{"formula": "GaAlY6Se4", "sg": "C2/m", "case": "+1.5% biaxial strain in the (001) plane", "xc": "PBEsol", "volume [Å³ per atom]": 24.2}
{"formula": "Sn2Ru", "sg": "I4/mcm", "case": "-1.6% biaxial strain in the (100) plane", "xc": "r2SCAN", "lowest optical phonon at the zone centre (negative if imaginary) [cm⁻¹]": 66.81}
{"formula": "TaTi2N3", "sg": "R32", "xc": "optB88-vdW", "volume [Å³ per atom]": 10.2}
{"formula": "AlSc", "sg": "P2_1/m", "xc": "PET-OMat-S (machine-learned potential)", "highest zone-centre vibration of the computed cell [cm⁻¹]": 333.1}
{"formula": "V2WSiC4", "sg": "P3m1", "xc": "mBEEF", "energy of formation [eV per atom]": 0.18}
{"formula": "ZnCdMg4O6", "sg": "P-3m1", "xc": "r2SCAN", "mean electron mass [electron masses]": 0.45}
{"formula": "ZrRuTe", "sg": "F-43m", "case": "+0.8% uniaxial strain along [111]", "xc": "DSH", "computed smallest direct gap [eV]": 1.476}
{"formula": "VCdO3", "sg": "Cmcm", "xc": "PBEsol", "elastic Debye temperature [K]": 297.5}
{"formula": "GaCu2Ti", "sg": "Fm-3m", "xc": "r2SCAN", "electron-phonon coupling constant λ": 0.323, "electrons' mean free path at 300 K [nm]": 6.483}
{"formula": "GaAlCdSe3Te", "sg": "P1", "xc": "r2SCAN", "hole mass (harmonic mean over directions) [m_e]": 0.425, "highest zone-centre vibration of the computed cell [cm⁻¹]": 356.2, "energy of mixing from CdGa2Se3Te and CdAl2Se3Te in the P1 structure [meV/atom]": 2.195}
{"formula": "BaBi", "sg": "P-6m2", "xc": "MVS", "mean electron mass [electron masses]": 0.11}
{"formula": "SnCd2Mg", "sg": "P4/mmm", "case": "on the lattice of MgAg2Sn", "xc": "BEEF-vdW", "density of states within about 0.2 eV of the Fermi level [states/eV per atom]": 0.371, "mean Fermi velocity [10⁵ m/s]": 11.97}